DFT results

SrIr2Si2, (100) film, about 8 Å thick (on the ordered crystal's own axes), with Ni for the outermost Ir by HISS => D(E) averaged from about 0.2 eV below to about 0.2 eV above EF 0.474 states/eV per atom
ZnSrSi (space group No. 194) by HSE => D(E) averaged from about 0.2 eV below to about 0.2 eV above EF 0.118 states/eV per atom
Ti4In3, (0001) film, about 12 Å thick ({0001} on the underlying hexagonal axes), with Mg for the outermost In by GGA-PBEsol => D(E) averaged from about 0.2 eV below to about 0.2 eV above EF 1.396 states/eV per atom, spin polarization P close to the Fermi level 2.58 %, maximum local spin moment 1.024 μB
AlGa₂Mg₃, thin (010)-oriented layer, film thickness ca. 7 Å, Miller indices {001} in the underlying tetragonal lattice, Cd substitution at the outermost Mg positions by r²SCAN => D(E) averaged from about 0.2 eV below to about 0.2 eV above EF 0.417 states/eV per atom
GaRh₅Y₆ (001) (space group No. 71), 21.7-Å-thick slab by r2SCAN+rVV10 => D(E) averaged from about 0.2 eV below to about 0.2 eV above EF 0.575 states/eV per atom
Ni₄Rh (110) (space group No. 87), 4.0-Å-thick slab by LDA => D(E) averaged from about 0.2 eV below to about 0.2 eV above EF 2.168 states/eV per atom, spin polarization P close to the Fermi level -58.63 %, maximum local spin moment 0.830 μB
GaZnTi (112̄0) (space group No. 194), 4.2-Å-thick slab by r²SCAN => D(E) averaged from about 0.2 eV below to about 0.2 eV above EF 1.139 states/eV per atom
Y₃GeTe₂ (010) (space group No. 12), 12.7-Å-thick slab by HSE => D(E) averaged from about 0.2 eV below to about 0.2 eV above EF 0.437 states/eV per atom
PtPd8As2 (space group C2/m), (110) surface, 11.5 Å film by GGA-PBEsol => D(E) averaged from about 0.2 eV below to about 0.2 eV above EF 0.663 states/eV per atom
Sr2Pd (space group I4/mcm), (101) surface, 12.7 Å film by LDA => D(E) averaged from about 0.2 eV below to about 0.2 eV above EF 0.573 states/eV per atom
LaIrGe (space group P213), (001) surface, 12.9 Å film by GGA-PBEsol => D(E) averaged from about 0.2 eV below to about 0.2 eV above EF 0.545 states/eV per atom
HfZr2CN2 (space group I4/mmm), (001) surface, 13.8 Å film by LDA => D(E) averaged from about 0.2 eV below to about 0.2 eV above EF 0.258 states/eV per atom
PtRh₈, thin (110)-oriented layer, approximately 11 Å thick, {100} in cubic notation by r²SCAN => D(E) averaged from about 0.2 eV below to about 0.2 eV above EF 1.453 states/eV per atom
GaCoGe (110) (space group No. 216), 7.9-Å-thick slab by BEEF-vdW => D(E) averaged from about 0.2 eV below to about 0.2 eV above EF 0.717 states/eV per atom
MoCu₂Cl₆ (space group No. 148), isolated sheet, number of layers: 2 by LDA => D(E) averaged from about 0.2 eV below to about 0.2 eV above EF 0.503 states/eV per atom, spin polarization P close to the Fermi level 99.99 %, maximum local spin moment 1.646 μB
BiSc₂La₂Sb (100) (space group No. 107), 6.8-Å-thick slab by AM05 => D(E) averaged from about 0.2 eV below to about 0.2 eV above EF 1.499 states/eV per atom